Formula & Space group & Case & Functional & Remark & Result \\
\hline
orthorhombic BeSiN$_{2}$ & No. 33 & cobalt-on-silicon substitution, 1/8 substitution & r2SCAN+rVV10 & doubtful: the cell isn't fully relaxed & net spin moment of the cell 5 μB; largest spin moment on one atom 2.934 μB \\
TiCu$_{2}$ & No. 191 & zirconium-on-titanium substitution, 1/9 substitution & r2SCAN+rVV10 & - & substitution energy 0.1 eV \\
ordered Mg$_{0.125}$Zn$_{0.875}$O & No. 5 & neutral zinc vacancy (site 4 of 4), 32-atom simulation cell & MS0 & - & net spin moment of the cell 2 μB; largest spin moment on one atom 0.364 μB \\
ZrTaN3 & Pnma & (100) surface, 11.4 Å film & LDA & - & electron affinity 5.3 eV \\
Au$_{4}$In$_{3}$Sb & No. 25 & - & HSE & doubtful: it relaxed to a cell whose proportions differ from the given one's by over 8% & volume 21 Å³/atom \\
TiCo$_{5}$ & No. 65 & (100) facet, slab thickness = 5.2 Å & GGA-PBEsol & doubtful & surface energy 3.0 J/m2 \\
Ag$_{4}$GaSn & No. 12 & neutral silver vacancy (next to 7 Ag, 1 Ga and 4 Sn), 24-atom simulation cell & LDA & - & density of states within about 0.4 eV of the Fermi level 0.290 states/eV per atom \\
MnRh2Ga & Fm-3m & (110) surface, 8.4 Å film & HSE & - & computed band gap 0.0 eV \\
NbPdGe & No. 62 & - & LDA & doubtful: it includes the strain energy of another functional's geometry & formation energy -0.5 eV/atom \\
K$_{3}$MoSe$_{4}$ & No. 217 & - & GGA-PBEsol & - & volume 31 Å³/atom \\
Ba$_{2}$SrBr$_{6}$ & No. 157 & neutral strontium self-interstitial, relative to the pure elements, supercell of 27 atoms & vdW-DF-cx & doubtful & formation energy 2.3 eV \\
K$_{2}$NaCrH$_{6}$ & No. 225 & - & r²SCAN & - & formation energy -0.3 eV/atom \\
TaW & No. 2 & (001) facet, slab thickness = 9.1 Å & r²SCAN & - & work function 4.8 eV \\
BaSn2O3 & Imma & - & GGA-PBEsol & - & volume 21 Å³/atom \\
NbPt$_{3}$Al$_{2}$ & No. 123 & (110) facet, slab thickness = 8.0 Å & GGA-PBEsol & - & surface energy 2.0 J/m2 \\
LiScTi$_{2}$O$_{6}$ & No. 26 & magnesium-on-lithium substitution, 1/4 substitution & r2SCAN+rVV10 & doubtful: it includes the strain energy of another functional's geometry & substitution energy 0.3 eV \\